{"compound": "HfZrSeO5", "space_group": "Pm", "method": "HSE06+D3", "remark": "doubtful", "hole mass (harmonic mean over directions) [m_e]": 0.661}